compound & symmetry & system & method & remark & ΔE$_{sub}$ [eV] \\
\hline
low cristobalite (SiO$_2$) & - & beryllium substitutional on silicon, 1 of 8 replaced & GGA-PBEsol & - & 6.33 \\
tetragonal TiMo$_2$ & I4/mmm & hafnium substitutional on titanium, 1 of 9 replaced & N12 & doubtful: it includes the strain energy of another functional's geometry & 0.16 \\
trigonal ZrB$_2$ & P$\bar{3}$m1 & sodium substitutional on zirconium, 1 of 18 replaced & GGA-PBEsol & - & 4.96 \\
rhombohedral Mg$_4$Ta$_3$TiN$_8$ & R$\bar{3}$m & oxygen substitutional on nitrogen (next to 3 Mg, 2 Ta and 1 Ti), 1 of 16 replaced & OFR2 & doubtful: it includes the strain energy of another functional's geometry & -1.77 \\